Compound & Space group & Case & Theory & Ionization potential (IP) [eV] & lab value \\
\hline
(11$\bar{2}$0) hexagonal GaYO$_{3}$ surface & P6$_{3}$cm, No. 185 & - & r²SCAN & 6.1 & - \\
Mg2HgO3 & P-3m1 & (10-12) surface & r²SCAN & 5.2 & - \\
Ba4In2Te2S5 & P4/mbm & (100) surface & r2SCAN+rVV10 & 5.1 & - \\
Ca2Ga2S5 & Pbca & (100) surface & r²SCAN & 5.4 & - \\
(11$\bar{2}$0) rhombohedral AlZnSbTe surface & R3m, No. 160 & - & r2SCAN+rVV10 & 5.2 & - \\
(11$\bar{2}$0) hexagonal CdTe surface & P6$_{3}$mc, No. 186 & - & r²SCAN & 5.6 & CdTe (F-43m): ionisation energy = 5.7 eV \\